Computed values

At the VASP (PBEsol) level, 10^19.04 cm⁻³ Tl-doped SnSe from growth at 300 °C and anion share 1 shows a log10 p (cm^-3) of 19.56, an acceptor ionisation energy of 0.00121 eV and a solute supersaturation Δμ of -0.454 eV.

At the DFT code (r²SCAN) level, 10^20.65 cm⁻³ Nb-doped WSe2 from growth at 1100 °C and anion share 0.52 shows a log10 p (cm^-3) of 20.65, a log₁₀ of the solute saturation concentration in cm⁻³ of 21.08 and a solute supersaturation Δμ of -0.297 eV.

At the VASP (PBEsol with hybrid band edges) level, zinc-doped GaAs with a dopant concentration of 10^18.5 cm⁻³, annealed at 400 °C after growth at 850 °C, an anion share of 0.6 and a hydrogen partial pressure of 10^−1 bar shows a log10 p (cm^-3) of 18.50, a log10 of the compensating charge concentration in cm⁻³ of 15.5 and a solute supersaturation Δμ of -0.741 eV.

According to HSE06 defect energies in mass action, 10^15.2 cm⁻³ Cd-doped InSe from growth at 300 °C and anion share 1 has a log10 p (cm^-3) of 15.17 and a solute supersaturation Δμ of 0.207 eV.

According to VASP (PBEsol with hybrid band edges), 10^19.3 cm⁻³ Be-doped AlSb from growth at 500 °C and anion share 1 has a log10 p (cm^-3) of 19.30, a log₁₀ of the solute saturation concentration in cm⁻³ of 18.44 and a solute supersaturation Δμ of 0.271 eV.

At the HSE (33% exact exchange) defect energies in mass action level, SnS, doped with 10^20.1 cm⁻³ Na and 10^19.8 cm⁻³ Sb, grown at 420 °C with anion share 1 shows a log10 p (cm^-3) of 19.80, a log₁₀ of the solute saturation concentration in cm⁻³ of 19.90 and a solute supersaturation Δμ of 0.126 eV.

According to VASP (PBEsol with hybrid band edges), 450 °C-grown SnS + 50% SnSe alloy (anion share 1, Na dopant at 10^18.9 atoms/cm³) has a log10 p (cm^-3) of 19.12, a log10 of the compensating charge concentration in cm⁻³ of 12.56, a log₁₀ of the solute saturation concentration in cm⁻³ of 20.03 and a solute supersaturation Δμ of -0.324 eV.

At the VASP (PBEsol with hybrid band edges) level, GaAs, doped with 10^19.3 cm⁻³ Zn, grown at 900 °C with anion share 0.8 shows a log10 p (cm^-3) of 19.29 and a solute supersaturation Δμ of -0.477 eV.

According to VASP (PBEsol with hybrid band edges), germanium containing 10^20.3 gallium atoms per cm³ and grown at 700 °C has a log10 p (cm^-3) of 20.30.

According to VASP (PBEsol with hybrid band edges), aluminum-doped 4H-SiC with a doping concentration of 10^19.3 cm⁻³, grown at 1600 °C, an anion share of 1 and a hydrogen pressure of 10^0 bar (remark: hydrogen from H2 or its compound with the anion, whichever gives it the lower chemical potential) has a log10 p (cm^-3) of 16.88, an acceptor ionisation energy of 0.354 eV and a solute supersaturation Δμ of -0.0978 eV.

According to VASP (PBEsol with hybrid band edges), CuScO2 doped to 10^19.4 cm⁻³ with magnesium, grown at 600 °C in 10^−1.5 bar of hydrogen with anion and copper shares of 1 and 0.5 respectively, and subsequently annealed at 600 °C (remark: hydrogen from H2 or its compound with the anion, whichever gives it the lower chemical potential) has a log10 p (cm^-3) of 16.44, a log10 of the compensating charge concentration in cm⁻³ of 19.36 and a solute supersaturation Δμ of -0.200 eV.

According to our DFT code (r²SCAN), Al-doped 4H-SiC (10^18.5 cm⁻³) grown at 1800 °C with an anion share of 1 has a log10 p (cm^-3) of 17.83, a log10 of the compensating charge concentration in cm⁻³ of 12.07, a log₁₀ of the solute saturation concentration in cm⁻³ of 20.28 and a solute supersaturation Δμ of -1.34 eV.